Q: What does HSE06 hybrid DFT give for an adatom of F on free-standing monolayer 1T-HfS2 (remark: such sites, shapes and spins missed their lab check)?
A: The net spin magnetic moment (q = +1) is 0.0 Bohr magnetons, the F–S bond length to the nearest neighbor (q = +1) is 1.59 angstrom, the F height above the top atomic layer in charge state +1 is 1.47 angstrom, the Bader charge of the F atom in charge state +1 is -0.66 e, the net spin magnetic moment (q = -1) is 0.0 Bohr magnetons and the F–Hf bond length to the nearest neighbor (q = -1) is 1.92 angstrom.

Task: estimate the HSE06 hybrid DFT result for V_O near the a-SiO2/a-InGaZnO4 interface, model 2 (site with 3 Ga and 1 In neighbors in amorphous InGaZnO4, 5.5 Å away from interface 2) (remark: one site in one model).
Answer: total spin magnetization in charge state +1 1 Bohr magnetons, shortest distance between neighboring atoms across the vacancy, Ga-In, charge state +1 3.38 angstrom and Hirshfeld spin moment of the In atom carrying the most spin, charge state +1 0.38 Bohr magnetons

Task: estimate the HSE06 hybrid DFT result for Mo-substitutional Sb in freestanding ML 2H-MoTe2 (remark: the spin is unsure; may be a broken-symmetry spin state; such sites, shapes and spins missed their lab check).
Answer: net spin magnetic moment (q = +2) 1 Bohr magnetons and net spin magnetic moment (q = +1) 0.0 Bohr magnetons

Task: estimate the HSE06 hybrid DFT result for Bi_ad on free-standing ML 2H-MoS2 (remark: such sites, shapes and spins missed their lab check).
Answer: net spin magnetic moment (q = +1) 2 Bohr magnetons, Bi–S bond length to the nearest neighbor (q = +1) 2.59 angstrom, Bi height above the top atomic layer in charge state +1 2.55 angstrom, Bader charge of the Bi atom in charge state +1 0.68 e, net spin magnetic moment (q = 0) 3 Bohr magnetons and net spin magnetic moment (q = -1) 0.0 Bohr magnetons

Q: What does HSE06 hybrid DFT give for a vacant O site with 2 neighboring Hf exchanged for 2 La near the boundary between an amorphous HfO2 film and the underlying amorphous In2O3 (a-HfO2 side of interface 1, d = 0.0 Å) (remark: one site in one model; the defect moves or rebonds away from this site)?
A: The total spin magnetization in charge state 0 is 0.00 Bohr magnetons.

Task: estimate the r²SCAN+rVV10 result for one He atom on free-standing monolayer h-BN with a single B vacancy (in its physisorption well).
Answer: total spin magnetic moment 1 Bohr magnetons, size of the largest atomic moment that opposes the main one (in its PAW sphere) 0.55 μB and size of the largest atomic moment (in its PAW sphere) 0.61 μB

Task: estimate the HSE06 hybrid DFT result for a vacant Si site near the interface between a SiO2 overlayer and Si0.75Ge0.25(001) constrained to the in-plane lattice of Si (interface 2, 2.0 Å into Si0.75Ge0.25, 4×Si coordination) (remark: one site in one model; the defect moves or rebonds away from this site).
Answer: total spin magnetization in charge state -1 1 Bohr magnetons, shortest Si···Si separation across the vacancy, charge state -1 2.39 angstrom and Hirshfeld spin moment of the Si atom carrying the most spin, charge state -1 0.49 Bohr magnetons

Q: What does HSE06 hybrid DFT give for O vacancy with added N near the amorphous HfO2/amorphous In3GaZn2O8 interface (a-In3GaZn2O8 side of interface 2, d = 0.5 Å) (remark: one site in one model)?
A: The total spin magnetization in charge state -1 is 0.00 Bohr magnetons, the distance from the N atom to its nearest bonded neighbor, Zn, in the -1 charge state is 1.944 angstrom and the Q(N) from IAO analysis, charge state -1 is -1.14 e.

Q: What does HSE06 hybrid DFT give for the in-plane V_Se–V_Se complex in freestanding single-layer 2H-MoSe2 (remark: such sites, shapes and spins missed their lab check)?
A: The net spin magnetic moment (q = +1) is 1 Bohr magnetons, the net spin magnetic moment (q = 0) is 0.0 Bohr magnetons and the net spin magnetic moment (q = -1) is 1 Bohr magnetons.

Task: estimate the HSE06 hybrid DFT result for an O vacancy near the interface of amorphous Al2O3 on amorphous SiO2 (1.4 Å into the amorphous SiO2 from interface 2, at a site bonded to 1 Al + 1 Si) (remark: one site in one model).
Answer: total spin magnetization in charge state +2 0.00 Bohr magnetons and shortest distance between neighboring atoms across the vacancy, Si-Al, charge state +2 4.29 angstrom

Task: estimate the HSE06 hybrid DFT result for an O vacancy with added 2 H near the interface of nitrided SiO2 on the polar faces of 4H-SiC (0.9 Å into the amorphous SiO2 from interface 1, the Si face, (0001), of 4H-SiC against nitrided SiO2) (remark: one site in one model).
Answer: total spin magnetization in charge state +2 0.00 Bohr magnetons

Task: estimate the HSE06 hybrid DFT result for an O vacancy with added F near the interface of amorphous HfO2 on amorphous InGa3Zn2O8 (1.4 Å into the amorphous InGa3Zn2O8 from interface 1) (remark: one site in one model).
Answer: total spin magnetization in charge state +1 0.00 Bohr magnetons, distance from the F atom to its nearest bonded neighbor, Hf, in the +1 charge state 1.987 angstrom and Q(F) from IAO analysis, charge state +1 -0.50 e